| Formula | Symmetry | Case | Method | Remark | Result | lab value |
|---|---|---|---|---|---|---|
| CrTeBr | Pmmn, No. 59 | - | r2SCAN+rVV10 | the magnetic order is undecided | largest atomic moment 3.06 μB; magnetisation 0.45 T; size of the spin polarisation at Fermi level 66 %; lead of parallel spins over the best other order 1 meV per magnetic atom | - |
| YCCl | C2/m | - | DFT (r2SCAN) | - | resistivity at 300 K of a square wire 8 nm wide in r2SCAN, with any correction for spin-orbit coupling 37.2 μΩ cm; Drude lifetime of the electrons at 300 K in r2SCAN, with any correction for spin-orbit coupling 5.9 fs; phonon-limited resistivity at 77 K by Ziman's formula in r2SCAN, with any correction for spin-orbit coupling 7.65 μΩ cm; plasma energy in r2SCAN, with any correction for spin-orbit coupling 3.86 eV; rise of the phonon-limited resistivity with temperature at 300 K in r2SCAN, with any correction for spin-orbit coupling 0.405 % per K; ratio of the highest to the lowest resistivity by direction 295.25 | - |
| Ca$_{2}$PtO$_{4}$ | Cmmm, No. 65 | - | hybrid DFT (HSE06) | - | net magnetic moment 0.00 μB/atom | - |
| LuTiTaO$_{6}$ | P2$_{1}$/c, No. 14 | - | hybrid DFT (HSE06) | - | theoretical least direct gap 5.27 eV; density 8.01 g/cm³; energy above competing phases 3 meV/atom | - |
| antiperovskite Mn$_{3}$CuN | - | - | r2SCAN+DMFT at 600 K with a fixed double counting | - | resistivity's change with a tenth of the assumed scattering rate 1 %; paramagnet's power factor at 600 K by DMFT 0.0 μW/(cm K²); paramagnet's electronic thermal conductivity at 600 K by DMFT 6.5 W/(m K) | - |
| Tl2SnO3 | Pnma | - | DFT (r2SCAN) | - | density 9.10 g/cm³; energy above competing phases -27 meV/atom; cohesive energy 3.95 eV/atom | - |
| Ti$_{3}$VC$_{4}$ | Cmmm, No. 65 | - | linear response in r2SCAN | - | electron-phonon coupling λ 0.50 | - |
| (510) Ag$_{7}$Al$_{3}$ surface | C2/m, No. 12 | - | DFT (r2SCAN) | - | surface energy 0.92 J/m2 | - |
| dolerophanite (Cu$_{2}$O(SO$_{4}$)) | - | - | DFT (r2SCAN) | - | formation energy -1.09 eV/atom | formation enthalpy -223.8 kcal/mol (single crystal, 298 K) |
| RaIn$_{2}$P$_{2}$ | P6$_{3}$/mmc, No. 194 | - | a fit to the RPA's screening (on r2SCAN's bands) | - | inverse range of the screening 1.19 Å⁻¹ | - |
| Na2LiTiF6 | P21/c | - | r2SCAN+U | the magnetic order is undecided | largest atomic moment 0.71 μB; magnetisation 0.10 T; lead of parallel spins over the best other order 0.0 meV per magnetic atom | - |
| MgZr$_{3}$C$_{2}$ | P6$_{3}$/mmc, No. 194 | - | DFT (r2SCAN) | - | bulk modulus 114 GPa | - |
| Li$_{3}$ScAs$_{2}$ | P$\bar{3}$m1, No. 164 | - | G₀W₀@r2SCAN | a lower bound | lifetime of holes at 2 eV by G0W0 32.9 fs; inelastic mean free path of holes at 2 eV by G0W0 14.8 nm | - |
| Tl$_{2}$Cu$_{2}$HfS$_{4}$ | C2/m, No. 12 | - | derived from AMSET without the carriers' screening of phonons (r2SCAN's bands fitted to HSE06's, with spin-orbit coupling), and from the phonons' Boltzmann equation (r2SCAN) | - | peak figure of merit with holes at 900 K for the lattice scaled from 300 K 0.95 | - |
| Zn$_{3}$Al$_{2}$SeS$_{5}$ | P1, No. 1 | temperature: 300 | hybrid DFT (HSE06) | - | lattice thermal conductivity along c at 300 K by the Boltzmann equation in HSE06 9.49 W/(m K) | - |
| (10$\bar{1}$3) La$_{3}$Bi$_{2}$Se surface | P$\bar{3}$m1, No. 164 | - | DFT (r2SCAN) | - | work function 3.03 eV | - |